First-principles data

| compound | space group | case | method | remark | result |
|---|---|---|---|---|---|
| orthorhombic YPtGe₂ | Immm | r2SCAN structure, axes a < b < c | PBEsol + Boltzmann transport with a constant mean free path | the same calculation in r2SCAN missed its lab check; so anisotropic that a polycrystal's value can lie far from the mean | ordinary weak-field Hall coefficient at 295 K (negative if electron-like) (field along a) 0.698 ×10⁻¹⁰ m³/C; ordinary weak-field Hall coefficient at 295 K (negative if electron-like) (field along b) 1.80 ×10⁻¹⁰ m³/C; ordinary weak-field Hall coefficient at 295 K (negative if electron-like) (field along c) 6.42 ×10⁻¹⁰ m³/C; ordinary weak-field Hall coefficient at 295 K (negative if electron-like) (averaged over directions) 2.97 ×10⁻¹⁰ m³/C |
| monoclinic Ta₄Pd₃Te₁₆ | C2/m | r2SCAN structure, axes b < c < a | LAK + Boltzmann transport with a constant relaxation time | the same calculation in r2SCAN missed its lab check on Hall coefficients for a constant mean free path; without dispersion, so weakly bound layers or chains may lie too far apart; the mean Hall coefficient's sign depends on the scattering that is assumed; may not be converged; so anisotropic that a polycrystal's value can lie far from the mean | ordinary weak-field Hall coefficient at 295 K (negative if electron-like) (averaged over directions) -1.71 ×10⁻¹⁰ m³/C |